{"compound": "NaMnCl3", "space_group": "R-3", "system": "neutral Cl interstitial, 30-atom cell, from the pure elements", "method": "HSE06", "remark": "doubtful: it includes the strain energy of another functional's geometry", "defect formation energy [eV]": 1.7}
{"compound": "Ba₃Ga₅", "space_group": "P6₃/mmc", "system": "V(Ba)[0] (18-fold site), 32-atom supercell, Ga-rich conditions", "method": "MACE-MPA-0 (machine-learned potential)", "defect formation energy [eV]": 0.0}